ordered Sr<sub>0.5</sub>Ca<sub>0.5</sub>SnTe<sub>2</sub> (space group P2/m) was studied in optB86b-vdW, where its volume equals 33.7 Å^3/atom. CaLa2Ir (space group R3m) (at 2 GPa) was studied in r²SCAN+SOC, where its volume equals 35.0 Å^3/atom.